DFT results

[LAK on r2SCAN geometries] amorphous InGaZnO4 (cooled at 270 K/ps), O atom (bonded to 2 In and 1 Ga; to 3 In and 1 Ga without the defect; 3.11 Å from the defect) at an O vacancy (charge 0; the missing O was bonded to 2 In and 1 Ga; nearest metals In at 1.7 Å, In at 1.8 Å, Ga at 2.4 Å, Ga at 3.5 Å and In at 3.7 Å) (remark: such values missed their lab check; a learned potential made the glass; includes a lasting rearrangement of the glass): ¹⁷O quadrupole coupling C_Q (eQV_zz/h) = 3.91 MHz